PBEsol run on monoclinic WRu₃ in P2/m, at the lattice parameters of WMo₃ finished: DOS within ~0.2 eV of E_F = 0.984 states/eV per atom, average Fermi velocity = 3.254 10⁵ m/s
r²SCAN run on monoclinic In₄Ga₂P₃As₃ in Cm, -1.5% axial strain in the [001] direction finished: calculated band gap = 0.7 eV
PBE run on layered perovskite SRO214 finished: DOS within ~0.4 eV of E_F = 0.455 states/eV per atom
PBE run on rhombohedral InAlO₃ in R3c, +1.5% (0001) biaxial strain (remark: doubtful) finished: orientationally averaged effective hole mass (harmonic average) = 3.613 m₀